Computed values

| Compound | Symmetry | System | Method | Remark | Result |
|---|---|---|---|---|---|
| Zr8C3N5 | Cm, monoclinic | substitutional B impurity at the C site (site 2 of 3), 1 of 9 replaced | PW91 | doubtful: it includes the strain energy of another functional's geometry | substitution energy 0.89 eV |
| B3 titanium carbide | - | neutral H interstitial defect, 32-atom cell, Ti-rich growth conditions | r²SCAN | doubtful: it includes the strain energy of another functional's geometry | formation energy 0.05 eV |